First-principles data

* bare Mo(110) surface, surface Mo atom (bonded to 10 Mo, and to Cl and Ti of the adsorbate; 0.1 Å above the adsorbate-free surface's top heavy atom; one of 2 alike) beside the adsorbed product of the step TiCl2* → TiCl* + Cl* (earlier: TiCl4 dissociates at its bond to Cl, then the fragment gives Cl to the face), at a coverage of 0.89/nm²: r²SCAN+rVV10 (remark: the product may have lower forms) minimum Mo–Mo bond length 2.64 Å, maximum Mo–Mo bond length 3.20 Å, Mo(surface)-Cl(adsorbate) bond distance 2.51 Å, Mo(surface)-Ti(adsorbate) bond distance 2.93 Å